Simulation summary

zinc-blende SiGe (F-43m) by r²SCAN => ρ 3.928 g/cm^3, mean NN distance 2.400 angstrom, cell parameter a 5.543 angstrom, minimum pair distance r_min around Si sites 2.400 angstrom
bismuthyl fluoride (No. 57) by r²SCAN => ρ 9.176 g/cm^3, mean NN distance 2.344 angstrom, cell parameter a 6.205 angstrom, unit-cell edge length b 5.356 angstrom, c 5.314 angstrom, minimum pair distance r_min around Bi sites 2.254 angstrom; vs expt.: BiOF (zavaritskite, P4/nmm): density = 9 g/cm³ (synthetic)
Bi2PbSnO6 (R-3) by GGA-PBE => ρ 8.178 g/cm^3, mean NN distance 2.199 angstrom, cell parameter a 6.333 angstrom, c 14.73 angstrom, average nearest-neighbor distance at the 6-coordinate Bi site 2.422 angstrom
cadmium monosulfide (No. 186) by GGA-PBEsol => ρ 4.835 g/cm^3, mean NN distance 2.525 angstrom, cell parameter a 4.127 angstrom, c 13.46 angstrom, average nearest-neighbor distance at the 4-coordinate Cd site 2.526 angstrom; vs expt.: CdS (greenockite, hexagonal, P63mc): density = 4.82 g/cm³
GaH2F (No. 123) by GGA-PBE (remark: doubtful) => ρ 3.202 g/cm^3, mean NN distance 1.787 angstrom, cell parameter a 3.437 angstrom, average nearest-neighbor distance at the 4-coordinate Ga site 1.718 angstrom
elemental tin (No. 166) by GGA-PBEsol => ρ 7.079 g/cm^3, mean NN distance 3.037 angstrom, cell parameter a 4.155 angstrom, c 5.588 angstrom, average nearest-neighbor distance at the 6-coordinate Sn site 3.037 angstrom; vs expt.: Sn (β (white), I41/amd): density = 7290 kg/m³, or 7.29 g/cm³ (293 K)
Lu2O3 (P6/mmm) by GGA-PBEsol => ρ 7.961 g/cm^3, mean NN distance 2.207 angstrom, cell parameter a 5.723 angstrom, c 2.926 angstrom, average nearest-neighbor distance at the 6-coordinate Lu site 2.207 angstrom; vs expt.: Lu2O3 (Ia-3): density = 9.41 g/cm³
Hf3Sb2S3 (No. 189) by GGA-PBEsol => ρ 8.196 g/cm^3, mean NN distance 2.597 angstrom, cell parameter a 7.218 angstrom, c 3.930 angstrom, average nearest-neighbor distance at the 6-coordinate Sb site 2.974 angstrom
lanthanum bismuth iron oxide (LaBiFe2O6) (No. 155) by GGA-PBEsol => ρ 8.293 g/cm^3, mean NN distance 2.027 angstrom, cell parameter a 5.445 angstrom, c 13.00 angstrom, average nearest-neighbor distance at the 6-coordinate Fe site 1.935 angstrom
barium hafnium hydride (BaHfH6) (No. 12) by LDA => ρ 7.387 g/cm^3, mean NN distance 2.029 angstrom, cell parameter a 6.809 angstrom, unit-cell edge length b 3.354 angstrom, c 7.167 angstrom, β (conventional cell) 117.9 deg
potassium lithium gold oxide (KLi2AuO2) (No. 44) by GGA-PBE => ρ 4.896 g/cm^3, mean NN distance 2.079 angstrom
ditantalum boride (No. 140) by r²SCAN => ρ 15.15 g/cm^3, mean NN distance 2.463 angstrom, cell parameter a 5.793 angstrom, c 4.868 angstrom, average nearest-neighbor distance at the 15-coordinate Ta site 2.858 angstrom; vs expt.: density = 15.24 g/cm³ (X-ray density), a = 5.778, c = 4.864 Å (CuAl2 type, X-ray diffraction)
Hf2Ti3SiCN3 (Imm2) by GGA-PBEsol => ρ 7.697 g/cm^3, mean NN distance 2.141 angstrom, cell parameter a 3.136 angstrom, unit-cell edge length b 4.418 angstrom, c 18.15 angstrom
HfGeSi2O8 (No. 47) by r²SCAN => ρ 6.373 g/cm^3, mean NN distance 1.832 angstrom, cell parameter a 2.859 angstrom, unit-cell edge length b 6.251 angstrom, c 6.346 angstrom, average nearest-neighbor distance at the 6-coordinate Ge site 1.889 angstrom
ZrTiSe4 (P-4m2) by r²SCAN => ρ 5.513 g/cm^3, mean NN distance 2.621 angstrom, cell parameter a 4.547 angstrom, c 6.626 angstrom, average nearest-neighbor distance at the 2-coordinate Se site 2.621 angstrom
cubic perovskite rubidium copper trifluoride by LDA => ρ 5.392 g/cm^3, mean NN distance 2.159 angstrom, cell parameter a 3.988 angstrom, average nearest-neighbor distance at the 6-coordinate Cu site 1.994 angstrom